Relaxed structures from a DFT study of an ordered monolayer of the phosphonic acid C18H39O3P (R-PO(OH)2 → RPO3H* + ½ H2, R = octadecyl) on bare CoSi2(111), ending in a Si-Co-Si trilayer

They can include metastable forms, forms that only their symmetry keeps from distorting, and reference structures, such as a clean host or a free molecule. Many lattices were held, and may come from another functional. Learned potentials proposed many of the starting structures, and made any amorphous part.

A slab (36 C, 12 Co, 76 H, 6 O, 2 P and 24 Si atoms), relaxed in rev-vdW-DF2 with the first 12 atoms held:
156
Lattice="-7.5057 0 0 0 -6.5001 0 0 0 54" pbc="T T F"
Si -5.629 -3.25 1
Si -1.876 -3.25 1
Si -3.753 0 1
Si 0 0 1
Co -3.753 -4.333 1.766
Co 0 -4.333 1.766
Co -5.629 -1.083 1.766
Co -1.877 -1.083 1.766
Si -5.629 -5.417 2.532
Si -1.877 -5.417 2.532
Si -3.753 -2.167 2.532
Si 0 -2.167 2.532
Si -7.498 -4.34 4.021
Si -3.773 -4.336 4.033
Si -5.64 -1.078 4.026
Si -1.882 -1.081 4.018
Co -1.887 -5.439 4.917
Co -3.779 -2.159 4.923
Co 0 -2.173 4.912
Co -5.644 -5.42 4.958
Si -1.882 -3.252 5.354
Si -7.499 -0.008 5.447
Si -3.748 -6.486 5.462
Si -5.62 -3.248 5.464
Si -1.115 -4.972 7.11
Si -6.717 -1.723 7.141
Si -2.997 -1.726 7.123
Si -4.869 -4.992 7.186
Co -1.085 -2.789 7.366
Co -2.963 -6.052 7.605
Co -6.741 -6.049 7.586
Co -4.841 -2.809 7.6
Si -6.782 -3.849 8.421
Si -2.91 -3.85 8.381
Si -1.095 -0.69 8.399
Si -4.857 -0.638 8.483
O -7.295 -3.576 10.15
O -2.434 -3.61 10.187
O -1.165 -1.321 10.21
O -4.937 -0.674 10.321
P -1.099 -2.86 10.578
H -3.753 -4.344 10.979
H -2.238 -0.612 11.058
O -4.5 -4.843 11.438
P -4.359 -6.409 11.51
O -2.857 -0.247 11.796
H -1.11 -5.087 12.159
C -1.086 -2.916 12.372
H -2.079 -2.565 12.701
H -5.389 -2.524 12.72
H -0.35 -2.18 12.735
H -6.319 -0.167 12.806
C -0.801 -4.331 12.901
H -7.218 -4.456 13.028
C -5.251 -0.364 13.003
C -5.024 -1.809 13.48
H -3.938 -1.989 13.58
H -4.926 -6.151 13.782
H -2.629 -4.455 14.022
H -1.579 -0.241 13.972
C -1.545 -4.601 14.206
H -5.787 -4.223 14.679
H -6.786 -1.902 14.749
C -1.324 -6.005 14.757
C -5.694 -2.066 14.837
H -0.251 -6.15 14.989
H -1.26 -3.849 14.968
C -5.442 -3.465 15.408
H -4.352 -3.623 15.524
H -5.333 -1.311 15.564
H -2.373 -1.917 15.735
H -3.222 -6.074 15.788
C -2.156 -6.284 16.006
C -2.022 -1.216 16.517
H -6.289 -5.853 16.567
H -7.224 -3.508 16.636
H -0.95 -1.448 16.676
H -1.866 -5.578 16.809
C -6.14 -3.702 16.752
C -5.947 -5.113 17.316
H -4.868 -5.307 17.466
H -5.777 -2.959 17.489
H -3.036 -3.603 17.573
H -3.86 -1.234 17.657
C -2.788 -1.467 17.813
C -2.65 -2.896 18.332
H -6.954 -0.989 18.388
H -0.262 -5.113 18.489
H -1.575 -3.136 18.453
C -6.695 -5.354 18.631
H -2.433 -0.76 18.589
C -6.572 -0.287 19.155
H -5.501 -0.537 19.29
H -3.622 -5.266 19.433
H -6.325 -4.648 19.4
H -4.445 -2.888 19.538
C -3.371 -3.128 19.658
C -3.229 -4.555 20.185
H -0.1 -2.659 20.222
H -2.153 -4.796 20.299
H -0.878 -0.268 20.341
H -2.983 -2.418 20.415
C -7.315 -0.526 20.473
C -7.206 -1.964 20.988
H -6.137 -2.227 21.109
H -6.926 -6.332 21.243
H -4.217 -0.415 21.28
H -5.015 -4.525 21.403
C -3.943 -4.781 21.516
C -3.819 -6.211 22.038
H -0.708 -4.333 22.083
H -2.748 -6.465 22.157
H -1.5 -1.943 22.192
H -3.541 -4.078 22.273
C -0.429 -2.197 22.313
C -0.31 -3.629 22.84
H -6.744 -3.885 22.96
H -4.825 -2.068 23.133
H -0.035 -1.495 23.074
H -5.614 -6.171 23.243
C -4.544 -6.433 23.364
C -4.433 -1.362 23.892
H -1.302 -5.99 23.957
H -2.105 -3.601 24.05
H -3.364 -1.62 24.025
H -4.144 -5.731 24.122
C -1.033 -3.851 24.17
C -0.908 -5.278 24.709
H -7.342 -5.529 24.833
H -0.638 -3.141 24.922
H -5.439 -3.713 25.02
H -6.243 -1.321 25.073
C -5.173 -1.572 25.212
C -5.057 -2.99 25.768
H -1.893 -1.131 25.829
H -2.706 -5.241 25.912
H -3.988 -3.239 25.913
C -1.634 -5.492 26.038
H -4.789 -0.854 25.962
C -1.513 -0.415 26.584
H -0.443 -0.661 26.728
H -1.241 -4.779 26.788
H -6.031 -5.349 26.934
H -6.876 -2.947 26.93
C -5.807 -3.184 27.087
C -5.672 -4.596 27.655
H -2.507 -2.788 27.716
H -5.438 -2.447 27.826
H -3.329 -0.386 27.755
H -4.619 -4.83 27.884
C -2.26 -0.628 27.902
C -2.129 -2.051 28.444
H -6.251 -4.719 28.584
H -1.884 -6.407 28.652
H -1.075 -2.301 28.652
H -2.694 -2.184 29.379

A slab (36 C, 12 Co, 76 H, 6 O, 2 P and 24 Si atoms), relaxed in rev-vdW-DF2 with the first 12 atoms held:
156
Lattice="-7.5057 0 0 0 -6.5001 0 0 0 54" pbc="T T F"
Si -5.629 -3.25 1
Si -1.876 -3.25 1
Si -3.753 0 1
Si 0 0 1
Co -3.753 -4.333 1.766
Co 0 -4.333 1.766
Co -5.629 -1.083 1.766
Co -1.877 -1.083 1.766
Si -5.629 -5.417 2.532
Si -1.877 -5.417 2.532
Si -3.753 -2.167 2.532
Si 0 -2.167 2.532
Si -7.505 -4.331 4.013
Si -3.775 -4.327 4.03
Si -5.626 -1.085 4.025
Si -1.893 -1.087 4.03
Co -5.638 -5.411 4.926
Co -1.907 -5.414 4.907
Co -7.503 -2.195 4.924
Co -3.776 -2.164 4.944
Si -0.012 -0.009 5.347
Si -1.879 -3.234 5.429
Si -3.752 -6.49 5.473
Si -5.614 -3.251 5.497
Si -1.146 -4.986 7.095
Si -6.74 -1.729 7.129
Si -4.871 -4.968 7.178
Si -3.025 -1.754 7.185
Co -6.742 -6.046 7.355
Co -1.096 -2.801 7.525
Co -2.991 -6.066 7.61
Co -4.885 -2.806 7.745
Si -6.802 -3.965 8.45
Si -1.052 -0.615 8.376
Si -2.927 -3.902 8.466
Si -4.943 -0.574 8.469
O -7.001 -4.578 10.154
H -5.127 -2.894 10.167
O -0.596 -0.435 10.208
O -5.504 -0.228 10.161
O -2.621 -3.87 10.267
P -6.842 -6.064 10.605
H -1.932 -1.174 10.889
O -4.853 -2.965 11.167
O -2.83 -1.458 11.25
P -3.295 -2.958 11.299
C -6.755 -5.987 12.423
H -4.658 -0.004 12.398
H -6.697 -4.908 12.649
H -0.773 -3.321 12.653
H -0.202 -6.362 12.838
H -2.955 -4.682 12.883
C -2.913 -3.579 12.939
H -5.691 -1.302 12.972
C -5.541 -0.209 13.027
C -1.54 -3.086 13.415
H -1.567 -1.984 13.497
H -3.712 -3.245 13.624
H -3.122 -0.182 14.235
C -5.231 -6.282 14.464
H -5.155 -5.177 14.503
H -6.529 -3.289 14.529
H -1.054 -4.779 14.68
C -1.136 -3.677 14.763
H -4.016 -1.488 15.023
C -3.921 -0.386 14.977
H -6.062 -0.056 15.143
C -7.326 -3.099 15.276
H -7.417 -1.998 15.348
H -1.937 -3.483 15.504
H -1.364 -0.174 16.027
C -3.479 -6.359 16.342
H -3.425 -5.253 16.305
H -4.785 -3.333 16.356
H -6.839 -4.763 16.57
C -6.901 -3.66 16.63
H -2.177 -1.515 16.844
C -2.127 -0.411 16.796
C -5.564 -3.102 17.111
H -4.248 -0.101 17.102
H -5.623 -1.998 17.159
H -0.179 -3.438 17.381
H -7.051 -0.163 17.822
C -1.664 -6.364 18.146
H -1.619 -5.259 18.096
H -3.007 -3.341 18.149
H -5.075 -4.751 18.421
C -5.122 -3.646 18.466
H -0.348 -1.508 18.645
C -0.305 -0.403 18.593
C -3.771 -3.098 18.916
H -2.422 -0.104 18.918
H -3.819 -1.993 18.959
H -5.89 -3.404 19.227
H -5.23 -0.147 19.627
C -7.351 -6.35 19.941
H -7.311 -5.245 19.889
H -1.195 -3.329 19.947
H -3.261 -4.741 20.225
C -3.311 -3.636 20.268
C -5.993 -0.385 20.395
H -6.035 -1.489 20.452
C -1.959 -3.085 20.713
H -0.605 -0.091 20.711
H -2.009 -1.98 20.753
H -4.074 -3.396 21.035
H -3.418 -0.139 21.455
C -5.542 -6.326 21.744
H -5.493 -5.221 21.685
H -6.89 -3.321 21.769
H -1.457 -4.725 22.027
C -1.505 -3.62 22.068
C -4.192 -0.367 22.215
H -4.242 -1.471 22.277
C -0.156 -3.071 22.524
H -6.311 -0.057 22.507
H -0.203 -1.965 22.56
H -2.273 -3.377 22.829
H -1.631 -0.135 23.313
H -3.699 -5.2 23.502
C -3.756 -6.303 23.566
H -5.101 -3.31 23.62
H -7.185 -4.709 23.852
C -7.228 -3.603 23.888
H -2.478 -1.454 24.133
C -2.419 -0.351 24.062
H -4.539 -0.024 24.32
C -5.883 -3.059 24.364
H -5.928 -1.953 24.401
H -0.5 -3.353 24.637
H -7.381 -0.143 25.197
H -1.927 -5.177 25.339
C -1.999 -6.278 25.415
H -3.339 -3.302 25.515
H -5.424 -4.7 25.694
C -5.472 -3.595 25.734
C -0.677 -0.337 25.938
H -0.753 -1.438 26.023
H -2.796 -6.48 26.158
C -4.139 -3.046 26.238
H -4.185 -1.941 26.263
H -6.264 -3.351 26.469
H -5.64 -0.191 27.112
H -0.162 -5.156 27.191
C -0.264 -6.252 27.289
H -1.611 -3.198 27.451
H -3.678 -4.669 27.59
C -3.753 -3.566 27.624
C -6.468 -0.345 27.826
H -1.076 -6.418 28.021
H -6.566 -1.432 27.991
C -2.443 -2.973 28.139
H -2.515 -1.876 28.227
H -4.569 -3.338 28.335
H -6.173 -6.386 28.782
H -2.173 -3.373 29.129

A slab (36 C, 12 Co, 76 H, 6 O, 2 P and 24 Si atoms), relaxed in rev-vdW-DF2 with the first 12 atoms held:
156
Lattice="-7.5057 0 0 0 -6.5001 0 0 0 54" pbc="T T F"
Si -5.629 -3.25 1
Si -1.876 -3.25 1
Si -3.753 0 1
Si 0 0 1
Co -3.753 -4.333 1.766
Co 0 -4.333 1.766
Co -5.629 -1.083 1.766
Co -1.877 -1.083 1.766
Si -5.629 -5.417 2.532
Si -1.877 -5.417 2.532
Si -3.753 -2.167 2.532
Si 0 -2.167 2.532
Si -3.74 -4.341 4.048
Si -0.008 -4.343 4.047
Si -1.875 -1.099 4.049
Si -5.628 -1.107 4.052
Co -5.63 -5.428 4.864
Co -1.873 -5.423 4.864
Co -3.736 -2.18 4.895
Co -0.014 -2.179 4.881
Si -5.631 -3.267 5.541
Si -3.744 -6.497 5.556
Si -0.003 -0.002 5.576
Si -1.867 -3.277 5.713
Si -1.851 -5.455 7.198
Si -5.603 -5.441 7.197
Si -3.674 -2.248 7.233
Si -0.027 -2.237 7.213
Co -5.606 -3.28 7.781
Co -3.72 -0.06 7.809
Co -7.483 -0.04 7.841
Co -1.85 -3.339 8.048
Si -5.611 -1.137 8.489
Si -7.459 -4.378 8.712
Si -3.755 -4.401 8.677
Si -1.835 -1.13 8.655
O -4.297 -4.57 10.35
O -1.83 -0.707 10.348
O -6.896 -4.358 10.406
H -1.816 -3.33 10.589
P -5.617 -4.856 11.135
O -5.779 -6.372 11.412
O -1.861 -2.967 11.536
H -4.915 -0.513 11.477
O -3.939 -1.464 11.62
P -2.43 -1.487 11.573
H -5.32 -2.931 12.47
H -3.367 -4.584 12.724
C -5.444 -4.001 12.7
H -7.174 -1.288 12.705
H -1.62 -6.147 12.764
C -1.729 -0.714 13.035
H -6.377 -4.138 13.275
C -4.206 -4.544 13.438
C -0.397 -1.276 13.531
H -4.398 -5.581 13.768
H -2.494 -0.762 13.83
H -0.535 -2.322 13.856
H -7.21 -5.896 14.334
H -3.628 -2.649 14.294
H -1.687 -4.257 14.434
H -5.299 -1.023 14.489
C -3.76 -3.694 14.629
C -7.367 -0.434 14.686
C -2.452 -4.208 15.234
C -6.07 -0.968 15.282
H -4.549 -3.667 15.405
H -0.629 -0.366 15.483
H -2.592 -5.249 15.582
H -6.225 -2.008 15.626
H -1.761 -2.32 16.038
H -5.405 -5.578 16.096
H -7.356 -3.964 16.19
H -3.49 -0.712 16.288
C -1.92 -3.359 16.388
C -5.562 -0.117 16.443
C -0.619 -3.894 16.985
C -4.275 -0.643 17.068
H -2.686 -3.29 17.185
H -6.348 -0.053 17.223
H -0.778 -4.932 17.337
H -4.434 -1.68 17.42
H -7.422 -2.009 17.785
H -3.604 -5.249 17.87
H -5.523 -3.661 17.972
C -0.086 -3.044 18.138
H -1.697 -0.39 18.066
C -3.766 -6.286 18.224
C -6.302 -3.584 18.755
C -2.479 -0.316 18.848
H -0.861 -2.967 18.925
H -4.551 -6.215 19.003
H -6.471 -4.619 19.111
H -2.643 -1.351 19.203
H -1.798 -4.923 19.644
H -5.614 -1.694 19.555
H -3.712 -3.34 19.756
H -7.401 -0.068 19.841
C -5.782 -2.728 19.91
C -1.964 -5.958 20.001
C -4.495 -3.263 20.536
C -0.676 -6.491 20.623
H -6.563 -2.651 20.691
H -2.745 -5.882 20.782
H -4.663 -4.297 20.893
H -0.842 -1.026 20.98
H -3.816 -1.369 21.336
H -7.496 -4.599 21.417
H -1.908 -3.011 21.534
H -5.597 -6.248 21.622
C -3.979 -2.405 21.691
C -0.159 -5.633 21.776
C -2.69 -2.936 22.315
C -6.38 -6.169 22.402
H -4.761 -2.331 22.472
H -0.942 -5.554 22.555
H -2.854 -3.97 22.673
H -6.549 -0.703 22.759
H -2.01 -1.042 23.114
H -5.699 -4.276 23.198
H -0.102 -2.68 23.318
H -3.793 -5.914 23.412
C -2.174 -2.077 23.469
C -5.865 -5.31 23.556
C -0.886 -2.607 24.097
C -4.58 -5.84 24.188
H -2.957 -2.002 24.25
H -6.65 -5.234 24.333
H -1.051 -3.643 24.451
H -4.746 -0.375 24.542
H -0.214 -0.714 24.9
H -3.91 -3.946 24.988
H -5.806 -2.337 25.125
H -2.001 -5.578 25.226
C -4.077 -4.98 25.346
C -0.379 -1.75 25.255
C -6.601 -2.277 25.893
C -2.798 -5.507 25.993
H -1.167 -1.677 26.029
H -4.869 -4.905 26.116
H -6.763 -3.315 26.239
H -2.965 -0.041 26.348
H -5.954 -0.387 26.716
H -2.14 -3.614 26.8
H -4.024 -2.033 26.963
H -0.222 -5.269 27.069
C -6.115 -1.424 27.065
C -2.31 -4.646 27.158
C -4.835 -1.954 27.705
C -1.036 -5.181 27.807
H -6.914 -1.366 27.826
H -3.111 -4.576 27.916
H -4.991 -2.961 28.126
H -1.201 -6.184 28.233
H -4.484 -1.3 28.519
H -0.684 -4.524 28.619

A slab (36 C, 12 Co, 76 H, 6 O, 2 P and 24 Si atoms), relaxed in rev-vdW-DF2 with the first 12 atoms held:
156
Lattice="-7.5057 0 0 0 -6.5001 0 0 0 54" pbc="T T F"
Si -5.629 -3.25 1
Si -1.876 -3.25 1
Si -3.753 0 1
Si 0 0 1
Co -3.753 -4.333 1.766
Co 0 -4.333 1.766
Co -5.629 -1.083 1.766
Co -1.877 -1.083 1.766
Si -5.629 -5.417 2.532
Si -1.877 -5.417 2.532
Si -3.753 -2.167 2.532
Si 0 -2.167 2.532
Si -3.747 -4.27 4.053
Si -0.006 -4.269 4.054
Si -5.63 -1.15 4.076
Si -1.877 -1.142 4.053
Co -5.629 -5.394 4.785
Co -1.877 -5.408 4.762
Co -3.73 -2.179 5.101
Co -0.024 -2.178 5.102
Si -3.754 -6.447 5.385
Si 0 -6.446 5.379
Si -5.629 -3.331 5.68
Si -1.875 -3.391 5.791
Si -1.88 -5.742 7.044
Si -5.628 -5.744 7.086
Si -0.058 -2.653 7.437
Si -3.693 -2.645 7.431
Co -0.032 -0.45 7.539
Co -3.726 -0.445 7.552
Co -5.621 -3.634 7.953
Co -1.872 -3.781 8.191
Si -5.633 -1.364 8.54
Si -7.491 -4.947 8.591
Si -3.753 -4.941 8.626
Si -1.872 -1.398 8.642
H -2.214 -4.21 9.622
O -4.346 -5.195 10.244
O -5.757 -0.827 10.241
O -6.94 -5.055 10.281
O -1.854 -1.108 10.348
P -5.662 -5.856 10.737
H -0.922 -3.685 11.034
O -3.705 -2.698 11.234
P -2.378 -2.089 11.5
O -1.151 -3.098 11.791
C -5.564 -5.717 12.513
H -5.546 -4.626 12.702
H -4.569 -6.105 12.779
H -2.697 -0.124 12.815
H -6.72 -0.982 12.904
C -2.364 -1.151 13.043
H -0.12 -5.963 13.083
C -6.656 -6.447 13.288
H -1.328 -1.081 13.39
H -2.742 -3.905 13.744
H -4.263 -1.945 13.748
C -3.229 -1.824 14.121
C -2.685 -3.18 14.577
C -6.373 -6.487 14.799
H -1.609 -3.076 14.81
H -6.916 -2.071 14.882
H -3.274 -1.15 14.998
H -5.283 -0.078 14.951
H -6.669 -5.53 15.27
H -4.434 -4.054 15.532
C -7.053 -1.165 15.506
H -2.393 -5.658 15.623
H -0.64 -0.998 15.569
C -3.402 -3.748 15.801
C -2.643 -4.924 16.415
H -3.509 -2.956 16.569
H -1.672 -4.554 16.794
H -6.943 -3.567 16.799
H -5.398 -1.559 16.825
C -6.497 -1.457 16.899
H -4.213 -6.235 17.124
C -3.386 -5.636 17.546
C -7.061 -2.734 17.522
H -6.681 -0.598 17.574
H -0.646 -2.626 17.686
H -1.77 -0.569 17.721
H -3.866 -4.887 18.206
C -2.467 -0.023 18.387
H -5.29 -3.234 18.64
H -3.599 -1.846 18.633
H -6.888 -5.212 18.696
C -6.372 -3.118 18.831
H -1.829 -5.877 19.018
C -3.199 -1.034 19.27
C -6.907 -4.405 19.455
H -6.461 -2.289 19.559
H -0.466 -4.269 19.729
H -4.082 -0.559 19.74
H -1.335 -1.93 19.915
H -5.057 -5.009 20.394
H -3.047 -3.661 20.356
C -2.305 -1.63 20.357
H -6.707 -0.431 20.558
C -6.115 -4.856 20.682
C -2.918 -2.828 21.078
H -2.062 -0.841 21.096
C -6.652 -6.133 21.324
H -6.103 -4.045 21.436
H -3.937 -2.573 21.429
H -0.189 -5.967 21.658
H -1.042 -3.503 21.92
H -2.692 -5.379 22.219
H -4.772 -0.305 22.156
C -2.077 -3.304 22.26
H -6.445 -2.184 22.424
C -5.808 -0.117 22.501
C -2.626 -4.55 22.952
H -1.994 -2.483 23
C -6.351 -1.376 23.175
H -5.729 -5.809 23.254
H -3.665 -4.361 23.287
H -7.379 -1.185 23.54
H -0.734 -5.157 23.807
H -4.452 -2.054 23.959
C -1.775 -4.986 24.143
H -2.346 -0.574 24.124
H -6.111 -3.924 24.312
C -5.476 -1.854 24.333
C -2.288 -6.239 24.85
H -1.718 -4.155 24.873
C -6.006 -3.099 25.043
H -5.369 -1.035 25.071
H -3.327 -6.07 25.196
H -7.028 -2.902 25.422
H -0.376 -0.313 25.684
H -4.091 -3.748 25.809
C -1.414 -0.149 26.034
H -1.951 -2.245 26.053
H -5.728 -5.622 26.232
C -5.109 -3.548 26.196
H -1.356 -5.807 26.751
C -1.904 -1.397 26.764
C -5.617 -4.779 26.943
H -4.994 -2.712 26.913
H -2.943 -1.238 27.112
H -6.633 -4.581 27.336
H -7.493 -1.939 27.602
H -3.685 -5.385 27.694
H -1.566 -3.89 28.012
C -1.024 -1.779 27.954
C -4.701 -5.202 28.092
H -5.291 -0.801 28.149
C -1.516 -3.022 28.691
H -0.975 -0.925 28.655
C -5.195 -6.442 28.834
H -4.6 -4.36 28.801
H -2.529 -2.867 29.097
H -6.187 -6.268 29.282
H -0.854 -3.289 29.53
H -4.506 -0.233 29.643

A slab (36 C, 15 Co, 76 H, 6 O, 2 P and 30 Si atoms), relaxed in rev-vdW-DF2 with the first 15 atoms held:
165
Lattice="-9.3821 3.2501 0 0 -6.5001 0 0 0 54" pbc="T T F"
Si -5.629 -3.25 1
Si -1.876 -3.25 1
Si -7.506 0 1
Si -3.753 0 1
Si 0 0 1
Co -3.753 -4.333 1.766
Co 0 -4.333 1.766
Co -5.629 -1.083 1.766
Co -1.877 -1.083 1.766
Co -7.506 2.167 1.766
Si -1.877 -5.417 2.532
Si -7.506 -2.167 2.532
Si -3.753 -2.167 2.532
Si 0 -2.167 2.532
Si -5.629 1.083 2.532
Si -3.741 -4.342 4.041
Si -0.021 -4.336 4.055
Si -5.608 -1.081 4.053
Si -1.869 -1.082 4.054
Si -7.5 2.147 4.052
Co -1.9 -5.421 4.891
Co -7.51 -2.157 4.861
Co -3.728 -2.16 4.876
Co -9.377 1.081 4.895
Co -5.612 1.067 4.899
Si -5.632 -3.238 5.486
Si -0.01 -6.491 5.552
Si -7.496 0.005 5.622
Si -1.866 -3.252 5.665
Si -3.743 -0.02 5.725
Si -1.905 -5.455 7.21
Si -3.693 -2.165 7.2
Si -0.02 -2.19 7.227
Si -7.455 -2.141 7.195
Si -5.577 1.024 7.235
Co -5.562 -3.277 7.713
Co -9.343 -3.251 7.801
Co -7.488 0.029 7.919
Co -1.88 -3.286 7.966
Co -3.755 -0.074 8.09
Si -9.369 -1.103 8.601
Si -7.44 2.219 8.598
Si -3.744 -4.383 8.663
Si -5.651 -1.179 8.706
Si -1.82 -1.105 8.678
O -7.23 -3.941 10.31
O -6.178 -1.545 10.341
O -1.319 -1.199 10.326
H -3.577 0.094 10.625
P -6.719 -2.746 11.188
H -4.504 -3.47 11.445
O -3.284 -0.139 11.563
P -1.742 -0.513 11.673
O -0.886 -5.814 12.003
H -8.916 -2.443 11.996
O -7.837 -2.275 12.13
C -5.313 -3.251 12.171
H -8.987 0.869 12.442
H -2.142 -2.701 12.463
H -5.71 1.154 12.565
H -5.009 -2.332 12.71
C -1.655 -1.813 12.905
C -5.503 -4.423 13.137
H -3.365 -4.661 13.309
C -0.218 -2.144 13.333
H -6.379 -4.243 13.789
H -0.596 -4.218 13.772
H -2.26 -1.498 13.772
H -9.143 1.995 13.806
C -4.239 -4.606 13.983
H -7.473 -0.49 13.991
H -4.442 -0.238 14.229
C -0.193 -3.333 14.295
H -4.091 -3.706 14.613
C -8.182 -0.401 14.835
H -2.096 0.466 14.906
C -4.253 0.649 14.866
H -8.474 -2.532 15.002
H -0.878 -3.134 15.142
H -6.034 -2.083 15.449
H -7.824 0.441 15.46
C -2.938 0.458 15.626
H -5.097 0.697 15.58
C -8.155 -1.693 15.652
H -3.141 -1.692 15.809
H -2.764 -5.17 16.287
C -6.789 -2.01 16.257
H -0.746 -1.095 16.348
H -7.046 2.348 16.437
H -8.908 -1.632 16.464
C -2.892 -0.825 16.456
H -6.467 -1.163 16.895
H -4.639 -3.628 17.01
C -6.779 -3.294 17.087
C -1.538 -1.075 17.122
H -3.686 -0.798 17.226
H -1.776 -3.22 17.274
C -5.442 -3.573 17.771
H -1.289 -0.22 17.781
H -8.743 0.549 17.774
H -7.577 -3.239 17.854
C -1.496 -2.372 17.93
H -5.687 0.785 17.955
H -5.18 -2.713 18.421
H -3.296 -5.156 18.564
C -0.135 -2.659 18.565
C -5.44 1.647 18.606
H -0.399 -4.801 18.715
H -2.272 -2.337 18.72
H -7.359 -1.057 19.224
H -9.232 1.437 19.222
C -4.111 1.383 19.313
C -0.11 -3.957 19.373
H -6.253 1.698 19.358
H -4.362 -0.759 19.482
H -3.87 -4.259 19.972
C -8.136 -1.008 20.012
H -1.962 -0.216 20.057
C -4.103 0.097 20.137
H -0.886 -3.913 20.162
H -8.394 -3.151 20.165
H -5.986 -2.637 20.724
H -7.847 -0.162 20.668
C -8.124 -2.303 20.825
C -2.764 -0.179 20.82
H -4.904 0.142 20.9
H -2.998 -2.325 20.968
C -6.779 -2.589 21.495
H -2.509 0.672 21.481
H -8.917 -2.258 21.597
H -0.607 -1.764 21.569
C -2.751 -1.473 21.633
H -7.016 1.765 21.663
H -6.511 -1.735 22.148
H -4.624 -4.179 22.24
C -6.765 -3.877 22.319
C -1.416 -1.744 22.326
H -3.559 -1.44 22.389
H -1.655 -3.889 22.45
C -5.424 -4.138 23.005
H -1.177 -0.899 23.002
H -8.637 -0.098 23.032
H -7.567 -3.836 23.081
C -1.398 -3.047 23.124
H -5.656 0.218 23.195
H -5.175 -3.277 23.655
H -3.256 0.787 23.712
C -0.056 -3.336 23.797
C -5.392 1.081 23.838
H -0.287 -5.482 23.873
H -2.196 -3.02 23.89
H -7.259 -1.717 24.494
H -9.186 0.744 24.486
C -4.035 0.823 24.495
C -0.036 -4.658 24.568
H -6.178 1.128 24.618
H -4.233 -1.341 24.697
H -3.775 -4.815 25.138
C -8.074 -1.693 25.236
H -0.839 -4.65 25.329
C -3.994 -0.462 25.32
H -8.078 -2.662 25.762
H -2.998 -0.627 25.762
H -7.824 -0.913 25.973
H -4.727 -0.433 26.143
